Simulation summary

## Y adatom on Al-terminated D019 Al3Y(10-11), ideal surface with the energetically preferred termination
RPBE + transition-state theory with r²SCAN vibrations results
remark: the same calculation in r2SCAN missed its lab check on pure metals' adatoms; its lowest form is Y on Al's site plus Al adatom; a lower path may exist; this ideal face wouldn't be stable in equilibrium
log₁₀(D<sub>⊥</sub> / cm² s⁻¹) of the defect at 300 °C, perpendicular to [010]: -12.2
log10 of the mass-transfer surface diffusivity δ<sub>s</sub>·D<sub>s</sub> in cm^3/s across [010] at 100 °C, stoichiometric composition: -41.3
log10 of the mass-transfer surface diffusivity δ<sub>s</sub>·D<sub>s</sub> in cm^3/s across [010] at 300 °C, stoichiometric composition: -29.7
log10 of the mass-transfer surface diffusivity δ<sub>s</sub>·D<sub>s</sub> in cm^3/s across [010] at 400 °C, stoichiometric composition: -26.5

## Ru(0001) with one hcp-bound O atom per four top-layer Ru atoms (2×2 periodicity), surface Ru atom (bonded to H and 9 Ru; 1.2 Å below the adsorbate-free surface's top heavy atom) beside intact adsorbed NEt3, adsorbate coverage of 0.99 per nm²
r²SCAN on r²SCAN+rVV10 geometries results
net Bader charge of the ruthenium atom in the ground state: -0.01 e
Ru Bader charge (core-hole state, incl. hole charge): -0.29 e

## the reaction CH2CHCH* → CH2CHC* + H* on Si-terminated PtSi(011) (axes b < a < c)
harmonic transition-state theory on optB88-vdW//rev-vdW-DF2 results
remark: the same calculation in rev-vdW-DF2 missed its lab check on barriers
log10 of the forward rate coefficient in s⁻¹ at 200 °C: -10.1
log10 of the forward rate coefficient in s⁻¹ at 300 °C: -6.1
log10 of the forward rate coefficient in s⁻¹ at 400 °C: -3.3
log₁₀(k_−1/s⁻¹), reverse step, per site with θ = 1 for each reacting adsorbate, T = 300 °C: 3.2

## gas-phase reaction Sb(NEtMe)3 → SbH(NEtMe)2 + MeN=CHMe
PBE0-D3(BJ) results
modulus of the imaginary harmonic frequency of the transition structure: 474 cm^-1
interatomic distance between carbon and hydrogen in the transition state, for the bond that breaks: 2.037 Å
interatomic distance between antimony and nitrogen in the transition state, for the bond that breaks: 2.290 Å
length of the incipient Sb-H bond at the first-order saddle point: 2.009 Å

## single N-for-O substitution in amorphous-phase Ga<sub>2</sub>O<sub>3</sub>, in place of an O atom that had three Ga neighbors at 1.83, 1.90 and 1.93 Å, Fermi level at the bottom of the conduction band, with 1/2 N<sub>2</sub> and 1/2 O<sub>2</sub> as references
HSE06 results
remark: a learned potential made the glass; not checked against measurements, and a related check on crystals missed; a single hole may be bound too weakly; one site in one model
E^f (q = 0): 4.57 eV

## hydroxylated (101) surface of α-cristobalite SiO<sub>2</sub>, 4.9 OH nm⁻², all single silanols, reaction O-Zr(NMe2)3* → O-Zr(NMe2)(NMeCH2)* + HNMe2 (hydrogen transfer between ligands; following O-H* + Zr(NMe2)4 → O-Zr(NMe2)3* + HNMe2; the grafted Zr is bonded to one O and one OH of the surface), 1.63 nm² surface cell
ωB97M-V//r²SCAN+rVV10 results
remark: not checked against measurements; other bonds change too
reaction energy ΔE<sub>r</sub> to the isolated products: 0.75 eV
reaction energy ΔE before by-product desorption, products adsorbed: 0.22 eV
desorption energy of the gas-phase product: 0.53 eV

## gaseous CoCp⁻, quartet, anion of: (cyclopentadienyl)cobalt
PBE0-D3(BJ)//ωB97X-D3(BJ) results
remark: the doublet is spin-contaminated, so the true gap may differ much; a structure keeps a stray imaginary mode
relative electronic energy of the doublet state (quartet = 0): 0.27 eV

## atomic H adsorbed on Rh(111) precovered with 9.9 CO per nm², 1.01 nm² cell
optB88-vdW//rev-vdW-DF2 results
remark: the same calculation in rev-vdW-DF2 missed its lab check on clean surfaces
reaction energy of formation from gaseous H<sub>2</sub>: -0.28 eV
change in E<sub>ads</sub> with respect to the pristine surface (positive = less strongly bound): 0.18 eV